Calculated properties

Ru₂Si in Pnma, unsupported nanowire of diameter 0.79 nm with its axis along [010], made, 15 atoms per unit cell, composition Ru₁₀Si₅, T = 300 K, transport along the wire axis by PBEsol on rescaled r2SCAN geometries (remark: not checked against measurements; functionals differ widely on its moments) → ballistic conductance 3.70 G₀, ballistic conductance per cross-sectional area 0.593 ×10¹⁵ S/m², ratio to the bulk's ballistic conductance per area 0.790, ratio to the bulk's conductivity (at the same constant relaxation time) 0.499, share of the ballistic conductance in the majority spin channel 51 %
HfSi₂ in Cmcm, unsupported nanowire of diameter 1.3 nm with its axis along [100], made, 30 atoms per unit cell, composition Hf₁₀Si₂₀, T = 300 K, transport along the wire axis by RPBE on rescaled r2SCAN geometries (remark: not checked against measurements; partly reconstructed from the ideal cut) → ballistic conductance (Fermi level shifted by -0.2 eV) 3.69 G₀, ballistic conductance (Fermi level shifted by -0.1 eV) 2.65 G₀, ballistic conductance (Fermi level shifted by +0.1 eV) 6.02 G₀, ballistic conductance (Fermi level shifted by +0.2 eV) 5.93 G₀
ZrSi₂ in Cmcm, unsupported nanowire of diameter 1.32 nm with its axis along [100], made, 30 atoms per unit cell, composition Zr₁₀Si₂₀, T = 300 K, transport along the wire axis by r2SCAN meta-GGA (remark: not checked against measurements; partly reconstructed from the ideal cut) → ballistic conductance (Fermi level shifted by -0.2 eV) 5.05 G₀, ballistic conductance (Fermi level shifted by -0.1 eV) 3.14 G₀, ballistic conductance (Fermi level shifted by +0.1 eV) 4.59 G₀, ballistic conductance (Fermi level shifted by +0.2 eV) 5.71 G₀
NbSi₂ in P6₂22, unsupported nanowire of diameter 0.87 nm with its axis along [0001], made, 27 atoms per unit cell, composition Nb₉Si₁₈, T = 300 K, transport along the wire axis by RPBE on rescaled r2SCAN geometries (remark: not checked against measurements; partly reconstructed from the ideal cut; functionals differ widely on its moments; very sensitive to the Fermi level) → ballistic conductance (Fermi level shifted by -0.2 eV) 1.48 G₀, ballistic conductance (Fermi level shifted by -0.1 eV) 0.542 G₀, ballistic conductance (Fermi level shifted by +0.1 eV) 1.87 G₀, ballistic conductance (Fermi level shifted by +0.2 eV) 2.22 G₀
Mo₃Si in Pm3̄n, unsupported nanowire of diameter 0.87 nm with its axis along [110], made, 28 atoms per unit cell, composition Mo₂₁Si₇, T = 300 K, transport along the wire axis by RPBE on rescaled r2SCAN geometries (remark: not checked against measurements) → ballistic conductance 2.70 G₀, ballistic conductance per cross-sectional area 0.348 ×10¹⁵ S/m², ratio to the bulk's ballistic conductance per area 0.456, ratio to the bulk's conductivity (at the same constant relaxation time) 0.214
TaN in Fm-3m, free-standing 0.78 nm diameter [110] nanowire, 14 atoms per repeat, as Ta7N7, 300 K, current along the wire by RPBE on rescaled r2SCAN geometries (remark: not checked against measurements) → ballistic conductance (Fermi level shifted by -0.2 eV) 2.84 G₀, ballistic conductance (Fermi level shifted by -0.1 eV) 2.99 G₀, ballistic conductance (Fermi level shifted by +0.1 eV) 3.04 G₀, ballistic conductance (Fermi level shifted by +0.2 eV) 3.45 G₀
Al₃Ir in P6₃/mmc, unsupported nanowire of diameter 0.92 nm with its axis along [101̄0], made, 32 atoms per unit cell, composition Al₂₄Ir₈, T = 300 K, transport along the wire axis by r2SCAN meta-GGA (remark: not checked against measurements; partly reconstructed from the ideal cut) → ballistic conductance 3.00 G₀, ballistic conductance per cross-sectional area 0.352 ×10¹⁵ S/m², ratio to the bulk's ballistic conductance per area 1.51, ratio to the bulk's conductivity (at the same constant relaxation time) 0.838
PtAl2 in Fm-3m, free-standing 1.46 nm diameter [110] nanowire, 41 atoms per repeat, as Al27Pt14, 300 K, current along the wire by RPBE on rescaled r2SCAN geometries (remark: not checked against measurements) → ballistic conductance (Fermi level shifted by -0.2 eV) 9.66 G₀, ballistic conductance (Fermi level shifted by -0.1 eV) 9.81 G₀, ballistic conductance (Fermi level shifted by +0.1 eV) 9.76 G₀, ballistic conductance (Fermi level shifted by +0.2 eV) 11.0 G₀